Computed values

Within r2SCAN+rVV10 with HSE06 band edges, GeS/GaS bilayer (remark: this method failed a lab check: barrier for holes) is found to have a valence-band edge of GaS above that of GeS of -1.34 eV.